DFT results

Crystal; Space group; Case; Theory; Remark; Formation enthalpy [eV/atom]
La2Pd5PtSi; Cm, No. 8; -; OFR2; doubtful: it includes the strain energy of another functional's geometry; -0.9
CaPb2S3; I4/mmm, No. 139; -; r2SCAN meta-GGA; -; -1.3
HgPbSTe; R3m, No. 160; -; WC; -; -0.1
K2CN2; C2/m; -; LAK; -; -0.7
Ga5AlP2As4; Pmm2; -; DFT (PBEsol); -; -0.4
AsTaTe; Immm, No. 71; -; HSE06 hybrid DFT; -; -0.4
HfNNb; P4/nmm, No. 129; -; vdW-DF-cx; -; -1.4
Mg4NiRhPd2Sb4; I222; -; PET-OMat-S (machine-learned potential); -; -0.5
Ti3Ru3GeSi2; P-62m; -; r2SCAN meta-GGA; -; -0.8
Ir4AgCu; Amm2; -; PET-OMat-S (machine-learned potential); -; 0.3
GePbS3; P-31m, No. 162; -; rev-vdW-DF2; -; -0.4
O4Sn3; P21/c, No. 14; -; DFT-LDA; doubtful: it includes the strain energy of another functional's geometry; -1.8
ordered Zr0.5Ti0.5PdCuAl; P-4m2, No. 115; -; TPSS; doubtful: it includes the strain energy of another functional's geometry; -0.6
BeCaFeO6Sr; F-43m, No. 216; -; OFR2; -; -1.4
ordered Hf0.5Ti0.5TaSi2; Pmmm, No. 47; -; r2SCAN meta-GGA; -; -0.3
Mg3NiO4; Cmmm; -; r²SCAN+rVV10; -; -2.6
ordered Ba0.5Sr0.5In2O4; P-31m, No. 162; -; DFT (PBEsol); -; -1.9
Ag4MnPd3; Immm, No. 71; moments aligned ferromagnetically; optB88-vdW; doubtful: it includes the strain energy of another functional's geometry; -0.1
ordered Rb0.5Na0.5O3; C2/m, No. 12; -; MACE-MPA-0 (machine-learned potential); doubtful: it relaxed to a cell whose proportions differ from the given one's by over 8%; -0.8
Co3Fe3Pt2; Fmmm, No. 69; -; SevenNet-l3i5 (machine-learned potential); -; -0.2
AgCo6; C2/m, No. 12; -; DFT (PBEsol); -; 0.2
Rb2Sb2Sn; Ibam, No. 72; -; rVV10; doubtful: it includes the strain energy of another functional's geometry; -0.3
BGa3InP5; R3m, No. 160; -; r2SCAN meta-GGA; -; -0.3
FeGa2; P4/mmm, No. 123; -; r2SCAN meta-GGA; "not the ground state; doubtful"; 0.0